Crystal; Space group; Functional; Remark; Result
K3HS2O8; C2/c, No. 15; r²SCAN; -; formation energy -1.9 eV/atom
KLi(NO3)2; R-3, No. 148; r2SCAN, from the elastic constants; -; "longitudinal sound speed of a polycrystal 4.57 km/s; shear sound speed of a polycrystal 2.41 km/s; Debye temperature from the elastic constants 328 K"
LaEuOF3; P4/nmm; r²SCAN; the magnetic order is undecided; "largest atomic moment 6.78 μB; magnetisation 0.84 T; lead of parallel spins over the best other order 0.0 meV per magnetic atom"
Ba2NiFeO6; R-3m; PBE+U; -; density 6.09 g/cm³